DFT results

r2SCAN+rVV10 run on (101) surface of α-cristobalite SiO2 with 4.9 NH2 groups per nm², gain peak (mostly the antisymmetric N-H stretch of NH2 bonded to Hf and Si) in the infrared difference spectrum (after less before, reacting groups only, field normal to the surface, 20 cm-1 line width) of the step N-H* + HfCl4 → N-HfCl3* + HCl, 1.6 nm² supercell (remark: such values missed their lab check in r2SCAN+rVV10; one of several forms of this termination; the product may have lower forms) finished: harmonic wavenumber = 3476 cm-1
r2SCAN+rVV10 run on clean Si(100)-p(2×2) with buckled dimers, band of the Si-N stretch of N bonded to two C and Si (mixed with the motion of the slab's own bonds; symmetric N-C stretch of CH3 bonded to N; one mode per cell) at the reacting site after the step SiMe3(NMe2) → SiMe3* + NMe2*, 1.2 nm² supercell (remark: the product may have lower forms) finished: harmonic wavenumber = 669 cm-1, harmonic wavenumber with D in place of H = 625 cm-1